formula	space group	system	functional	remark	result
Al6Co2RhRu3	Cm, monoclinic	-1.2% biaxial strain in the (001) plane	GGA-PBE	doubtful	mean density of states in a window of roughly ±0.4 eV centred on EF 0.473 states/eV per atom
Ge4S5TeSe2	Cm, monoclinic	-	optB88-vdW	-	mean density of states in a window of roughly ±0.4 eV centred on EF 0.349 states/eV per atom
Pt4B3	C2/c, monoclinic	on the lattice of Ni4B3	WC	-	mean density of states in a window of roughly ±0.4 eV centred on EF 0.213 states/eV per atom
NiCo3Si8	Pmmm, orthorhombic	+3% biaxial strain in the (001) plane	GGA-PBE	doubtful: the average over energy may be far from the value at the Fermi level itself, and can even change the other way	mean density of states in a window of roughly ±0.4 eV centred on EF 0.285 states/eV per atom
Cu3Ba2YO7	Pmmm, orthorhombic	+0.5% biaxial strain in the (001) plane	r2SCAN+D3(BJ)	-	mean density of states in a window of roughly ±0.4 eV centred on EF 0.255 states/eV per atom
NbV2TiO8	Cmm2, orthorhombic	+4.5% shear strain between [001] and [100]	GGA-PBEsol	-	mean density of states in a window of roughly ±0.4 eV centred on EF 0.381 states/eV per atom; spin polarisation in the vicinity of the Fermi level 88.29 %; max. atomic spin moment ms 1.426 μ_B
Re4SSe5Te2	Pm, monoclinic	-	r2SCAN+rVV10	-	mean density of states in a window of roughly ±0.4 eV centred on EF 0.267 states/eV per atom
TaVSe4	P-6m2, hexagonal	spins alternating (0001) planes	PBE+D3(BJ)	-	mean density of states in a window of roughly ±0.4 eV centred on EF 0.535 states/eV per atom; max. atomic spin moment ms 0.948 μ_B; energy relative to the solution obtained from ferromagnetic initial spins 5.30 meV per V atom
Si6C5Ge	P3m1, trigonal	-	LDA	doubtful	mean density of states in a window of roughly ±0.4 eV centred on EF 0.150 states/eV per atom
ZnSnCdO3	P4mm, tetragonal	-	LDA	-	mean density of states in a window of roughly ±0.4 eV centred on EF 0.183 states/eV per atom
In5Ni6Pd	Imm2, orthorhombic	-1% biaxial strain in the (001) plane	GGA-PBEsol	-	mean density of states in a window of roughly ±0.4 eV centred on EF 0.585 states/eV per atom; total energy per atom referenced to zero strain 2.251 meV/atom; average in-plane normal stress (+ tensile, − compressive) -2.129 GPa
ZrHfSi2	P21/c, monoclinic	-	GGA-PBEsol	-	mean density of states in a window of roughly ±0.4 eV centred on EF 0.291 states/eV per atom; total energy with respect to the Pmn21-ordered phase 0.573 meV/atom